Formula, Case, Method, Remark, Initial-state O 1s binding-energy shift (relative to its element's mean in the defect-free film) [eV], Initial-state O 1s binding-energy shift (relative to the same atom without the defect) [eV]
a-InGaZnO4 cooled at a rate of 270 × 10¹² K/s, "O atom (bonded to 2 Ga and 1 Zn; to 3 Ga and 1 Zn without the defect; 2.50 Å from the defect) at an O vacancy (charge 0; the missing O was bonded to 1 In, 1 Ga and 2 Zn; nearest metals In at 1.6 Å, Zn at 1.8 Å, Ga at 2.3 Å, Zn at 2.8 Å and Ga at 3.4 Å)", r2SCAN meta-GGA, not checked against measurements; a learned potential made the glass; with the core hole its sign may differ, 0.28, 0.14